* scission of surface-bound CHCHO into surface-bound HCO and CH on Ru(10-15): rev-vdW-DF2 breaking C–C bond length in the transition state 1.84 Å, magnitude of the TS imaginary frequency with the slab atoms held fixed 422 cm⁻¹, net atomic Bader charges summed over the adsorbate in the transition state -0.81 e, change in forward activation energy on including zero-point energy -0.09 eV
* C2H2* → 2 CH* on B-precovered Ir(111) (23.3 B/nm²), 1.03 nm² cell: rev-vdW-DF2 (remark: the saddle has no imaginary mode on a rigid slab; the surface itself rearranges; the layer rearranges into a higher form than its reference, and a lower one may exist; the search may have missed a lower arrangement of the layer) breaking C–C bond length in the transition state 2.59 Å, net atomic Bader charges summed over the adsorbate in the transition state -2.94 e, change in forward activation energy on including zero-point energy -0.08 eV
* CH3C(C)O* dissociation into CH3CO* and C* on Rh(111): rev-vdW-DF2 breaking C–C bond length in the transition state 1.96 Å, magnitude of the TS imaginary frequency with the slab atoms held fixed 351 cm⁻¹, net atomic Bader charges summed over the adsorbate in the transition state -0.53 e, change in forward activation energy on including zero-point energy -0.05 eV
* the reaction CH3CCHCCH* → CH3CCHC* + CH* on Ni/Si-terminated NiSi(111): rev-vdW-DF2 breaking C–C bond length in the transition state 2.50 Å, magnitude of the TS imaginary frequency with the slab atoms held fixed 190 cm⁻¹, net atomic Bader charges summed over the adsorbate in the transition state -3.01 e, change in forward activation energy on including zero-point energy -0.08 eV
* CCHCHCC(a) → CHCHCC(a) + C(a), IrAl(110), Al/Ir termination: rev-vdW-DF2 (remark: the barrier may be too low, as DFT didn't follow the whole path) breaking C–C bond length in the transition state 2.19 Å, magnitude of the TS imaginary frequency with the slab atoms held fixed 189 cm⁻¹, net atomic Bader charges summed over the adsorbate in the transition state -1.95 e, change in forward activation energy on including zero-point energy -0.08 eV
* splitting of CCCCC* into CCC* and C2* on the Al3Ta(110) surface with aluminum as the outermost layer: rev-vdW-DF2 breaking C–C bond length in the transition state 2.12 Å, magnitude of the TS imaginary frequency with the slab atoms held fixed 394 cm⁻¹, change in forward activation energy on including zero-point energy -0.02 eV
* scission of surface-bound CHCC into surface-bound CH and C2 on Cu(111): rev-vdW-DF2 breaking C–C bond length in the transition state 2.13 Å, magnitude of the TS imaginary frequency with the slab atoms held fixed 348 cm⁻¹, net atomic Bader charges summed over the adsorbate in the transition state -1.23 e, change in forward activation energy on including zero-point energy -0.05 eV
* surface reaction (CH3)3CNH_ads → CH3C(CH3)NH_ads + CH3_ads at the N/Ti-terminated (100) surface of TiN: rev-vdW-DF2 breaking C–C bond length in the transition state 2.29 Å, magnitude of the TS imaginary frequency with the slab atoms held fixed 524 cm⁻¹, net atomic Bader charges summed over the adsorbate in the transition state -0.57 e, change in forward activation energy on including zero-point energy -0.09 eV